Calculated properties

Within rVV10, a freestanding sheet of monoclinic AlPS4 (aluminum thiophosphate) (C2/m) (2-layer) is found to have a harmonic average of the effective mass of holes over crystal directions of 1.082 m_0.
Within r2SCAN meta-GGA, orthorhombic Ag1 Br4 H2 Rb1 (I222) (remark: doubtful) is found to have a harmonic average of the effective mass of holes over crystal directions of 1.976 m_0.
Within TASK, BaSiO3 (R-3m) is found to have a harmonic average of the effective mass of holes over crystal directions of 1.988 m_0.
Within mBJ, monoclinic Al3 Ga1 N7 Y3 (Cm) (remark: doubtful) is found to have a harmonic average of the effective mass of holes over crystal directions of 3.640 m_0.
Within DFT-LDA, CaTl2PbBr6 (R3) (remark: doubtful) is found to have a harmonic average of the effective mass of holes over crystal directions of 1.496 m_0.
Within r2SCAN meta-GGA, orthorhombic ordered Sc0.5In0.5N (Pmma) (remark: doubtful) is found to have a harmonic average of the effective mass of holes over crystal directions of 0.540 m_0.
orthorhombic Be1 Cd1 Se2 (Pna21) was studied in DFT-LDA, where its harmonic average of the effective mass of holes over crystal directions equals 0.388 m_0.
Within r2SCAN-L, a freestanding sheet of monoclinic Br6 Ca1 Sn2 (C2/m) (2-layer) (remark: doubtful) is found to have a harmonic average of the effective mass of holes over crystal directions of 1.976 m_0.
Within DFT (PBEsol), monoclinic Al1 La1 O5 Si1 (C2/c) (remark: doubtful) is found to have a harmonic average of the effective mass of holes over crystal directions of 2.975 m_0.
Within r2SCAN meta-GGA, trigonal I6 Mn1 Sb1 Tl1 (P312) is found to have a harmonic average of the effective mass of holes over crystal directions of 0.868 m_0 and a largest atomic spin magnetic moment of 4.634 μ_B.
Bi3As5Se12 (Pm) was studied in DFT-LDA, where its harmonic average of the effective mass of holes over crystal directions equals 0.940 m_0.
Cs2PbZn2S4 (C2/m) was studied in DFT (PBEsol), where its harmonic average of the effective mass of holes over crystal directions equals 1.135 m_0, its Voigt–Reuss–Hill shear modulus equals 18.24 GPa, its VRH-averaged elastic modulus E equals 45.70 GPa, its Poisson's ratio from the Hill-averaged bulk and shear moduli equals 0.253 and its v_L (polycrystal) equals 3.304 km s⁻¹.
monoclinic Ag2 S2 Sc1 Se4 Sr2 Y1 (C2/m) was studied in DFT (PBEsol), where its harmonic average of the effective mass of holes over crystal directions equals 0.365 m_0, its Voigt–Reuss–Hill shear modulus equals 31.38 GPa, its VRH-averaged elastic modulus E equals 79.62 GPa, its Γ-point frequency of the computational cell's topmost phonon branch equals 273.6 1/cm, its SrYAgSSe2–SrScAgSSe2 mixing energy (Cmcm endmembers as reference) equals 1.410 meV per atom and its Poisson's ratio from the Hill-averaged bulk and shear moduli equals 0.269.
orthorhombic Ag1 B1 C4 N2 P2 (Cmm2) was studied in DFT (PBEsol), where its harmonic average of the effective mass of holes over crystal directions equals 1.667 m_0 and its Γ-point frequency of the computational cell's topmost phonon branch equals 2288 1/cm.
Within r2SCAN meta-GGA, CsPb2Cl5 (Immm) is found to have a harmonic average of the effective mass of holes over crystal directions of 1.890 m_0.
Within r2SCAN+D3(BJ), a freestanding sheet of orthorhombic S1 Se1 Zr1 (Pmn21) (3-layer) is found to have a harmonic average of the effective mass of holes over crystal directions of 0.238 m_0.
Within mBJ, cubic Bi1 Cs1 I6 In1 Rb1 (F-43m) is found to have a harmonic average of the effective mass of holes over crystal directions of 0.066 m_0.
Within HSE06 hybrid DFT, monoclinic Li4 S1 Se5 Si2 (Cm) is found to have a harmonic average of the effective mass of holes over crystal directions of 1.006 m_0.
monoclinic Mg5 Se6 Sr1 (C2/m) was studied in HSE06 hybrid DFT, where its harmonic average of the effective mass of holes over crystal directions equals 0.387 m_0.
Within DFT (PBEsol), Sr2CaP2O8 (R-3m) is found to have a harmonic average of the effective mass of holes over crystal directions of 2.118 m_0, a Voigt–Reuss–Hill shear modulus of 49.28 GPa, a VRH-averaged elastic modulus E of 126.9 GPa, an elastic tensor component C11 of 161.8 GPa, an elastic tensor component C12 of 66.23 GPa and an elastic tensor component C13 of 57.51 GPa.
Within rVV10, monoclinic Cd1 F1 O2 Sb1 (P21/m) is found to have a harmonic average of the effective mass of holes over crystal directions of 0.948 m_0.
Within r2SCAN meta-GGA, a freestanding sheet of monoclinic Cl4 Ga1 O1 Ta1 (C2) (2-layer) is found to have a harmonic average of the effective mass of holes over crystal directions of 0.665 m_0.
monoclinic Br1 F2 Na1 Sn1 (P21/m) was studied in MS0, where its harmonic average of the effective mass of holes over crystal directions equals 1.237 m_0.
Within rev-vdW-DF2, trigonal Cr1 F6 In1 Sn1 (P3) (remark: doubtful) is found to have a harmonic average of the effective mass of holes over crystal directions of 7.533 m_0.